Ag₂Al₆Co₂CuNi (Pmm2, no. 25) | DFT-PBEsol | crystallographic density D_x 6.505 g/cc | mean distance to the closest neighbouring atom 2.492 Å | cell parameter a 2.944 Å | unit-cell edge length b 4.220 Å | c 12.69 Å | mean bond length between the Ag site and its 14 nearest neighbours 2.778 Å
tetragonal HfO₂ | DFT-PBE | total energy with respect to the Pca21 structure 19.42 meV per atom